Simulation summary

We ran RPBE on a single Ru adatom on fcc Co(100) and found that its distance to the nearest Co atom (at the easiest hop's saddle) is 2.29 Å, its height above the clean surface's outermost atom (at the easiest hop's saddle) is 1.79 Å, its Bader charge (at the easiest hop's saddle) is -0.11 e and its magnitude of its Hirshfeld spin moment (at the easiest hop's saddle) is 2.23 μB. We ran PBEsol on a single Ru adatom on Cu(100) with Co in a quarter of its top layer (remark: the added element's arrangement is assumed) and found that its distance to the nearest Co atom (at its lowest site) is 2.19 Å, its height above the clean surface's outermost atom (at its lowest site) is 1.47 Å, its Bader charge (at its lowest site) is -0.09 e and its magnitude of its Hirshfeld spin moment (at its lowest site) is 1.74 μB.